{"formula": "LiZnH₂", "sg": "P4/mmm", "xc": "r2SCAN", "lattice constant a [Å]": 3.562, "c [Å]": 2.859, "calculated density [g cm⁻³]": 3.402, "average nearest-neighbour interatomic distance [Å]": 1.907}